{"formula": "InAl3P2Sb2", "sg": "Cm", "case": "-1% biaxial strain in the (001) plane", "xc": "PBEsol", "lowest optical phonon at the zone centre (negative if imaginary) [cm⁻¹]": 46.65}